Computed values

DFT-HSE06 predicts that interstitial H near the interface of HfO2 on GaN(0001) (1.1 Å into the amorphous HfO2 from interface 1, the Ga face, (0001), of GaN against HfO2, bonded to 1 O at charge +1, bonded to 1 Ga + 1 Hf at charge -1) (remark: one site in one model; a metastable level; the H stays a proton, with its electrons on the stack's own atoms; its depth differs with its charge; this method missed its lab check) has a defect transition level (0/-1) above EV of GaN of 1.66 eV, a (0/-1) charge transition level below the CBM of GaN of 1.55 eV, an E(0/-1) − EV, with EV of amorphous HfO2 of 2.65 eV and an EC − Et (0/-1, a-HfO2) of 2.90 eV. TASK predicts that an N dangling bond (backed by two Si) with added F near the interface of Si3N4 on the polar faces of GaN (2.5 Å into the amorphous Si3N4 from interface 2, the N face, (000-1), of GaN against Si3N4) (remark: one site in one model; one charge is only metastable; the glass itself may hold the carrier; a lower structure may be missing; the passivant doesn't stay bonded at the defect; the defect moves or rebonds away from this site; the same calculation in HSE06 missed its lab check) has a defect transition level (+2/+1) above EV of GaN of 0.35 eV. DFT-r2SCAN gives a Ga vacancy with added 3 H near the interface of SiO2 on the polar faces of GaN (3.3 Å into the GaN from interface 1, the Ga face, (0001), of GaN against SiO2) (remark: one site in one model; one charge is only metastable; the same calculation in HSE06 missed its lab check) a defect transition level (+1/0) above EV of GaN of -0.13 eV. DFT-r2SCAN predicts that oxygen vacancy near the Al2O3/GaN(0001) interface (depth 4.8 Å in a-Al2O3 from interface 1 with the Ga face (0001) of GaN) (remark: one site in one model; a metastable level in HSE06; the same calculation in HSE06 missed its lab check) has a defect transition level (+1/0) above EV of GaN of 1.13 eV. DFT-HSE06 predicts that a Ga vacancy near the interface of pseudomorphic Al0.5Ga0.5N on GaN(0001) (6.0 Å into the Al0.5Ga0.5N from interface 2, the N face, (000-1), of GaN against Al0.5Ga0.5N, at a site bonded to 4 N) (remark: one site in one model; one charge is only metastable; the defect moves or rebonds away from this site; not converged with the cell's size; this method missed its lab check) has a defect transition level (+4/+3) above EV of GaN of -0.16 eV, a (+4/+3) charge transition level below the CBM of GaN of 3.37 eV, a defect transition level (+4/+3) above EV of Al0.5Ga0.5N of 0.30 eV and a (+4/+3) charge transition level below the CBM of Al0.5Ga0.5N of 3.84 eV. DFT-HSE06 predicts that an Al vacancy near the heterointerface of Al0.25Ga0.75N grown pseudomorphically on GaN(0001) (3.5 Å from interface 2 into the Al0.25Ga0.75N facing the N-polar (000-1) face of GaN, bonded to 4 N) (remark: one site in one model; this method missed its lab check) has a defect transition level (0/-1) above EV of GaN of 1.37 eV, a (0/-1) charge transition level below the CBM of GaN of 1.84 eV, a defect transition level (0/-1) above EV of Al0.25Ga0.75N of 1.62 eV, a (0/-1) charge transition level below the CBM of Al0.25Ga0.75N of 2.10 eV, a defect transition level (-1/-2) above EV of GaN of 1.76 eV and a (-1/-2) charge transition level below the CBM of GaN of 1.45 eV.